Calculated properties

According to PBEsol, ordered CdS0.5Se0.5 (space group P4/mmm) (initialized in orthorhombic Pmm2) has a volume of 21.1 Å³/atom.
At the revTPSS level, KScZr2O6 (space group Amm2) shows a volume of 14.2 Å³/atom.